Calculated properties

DFT (r2SCAN) run on In4NSb3 (Pmm2) finished: ΔH_f = -0.02 eV per atom
RPA@r2SCAN run on trigonal Al1 Br1 S1 (P3m1) finished: ΔH_f = -1.42 eV per atom
DFT (PBEsol) run on trigonal Cd1 Hg1 Te3 Zn1 (P3m1) finished: ΔH_f = -0.27 eV per atom
MACE-MPA-0 (machine-learned potential) run on orthorhombic B1 Ga2 N5 Y2 (Imm2) finished: ΔH_f = -0.58 eV per atom
r2SCAN+D3(BJ) run on CuAlTe2 (Pm) finished: ΔH_f = -0.33 eV per atom
DFT (r2SCAN) run on monoclinic F6 H3 K1 Na2 (C2/m) finished: ΔH_f = -2.39 eV per atom
DFT (r2SCAN) run on rhombohedral Al1 As2 In6 P5 (R3m) finished: ΔH_f = -0.41 eV per atom
DFT (LDA) run on cubic C1 Si1 Zr3 (Pm-3m) finished: ΔH_f = -0.54 eV per atom